DFT results

| formula | space group | functional | remark | formation energy referenced to the P-4m2 phases of Al2SbAs and Ga2SbAs [meV atom⁻¹] |
|---|---|---|---|---|
| AlGaSbAs | Pmm2 | HSE03 | doubtful: it includes the strain energy of another functional's geometry | 1.873 |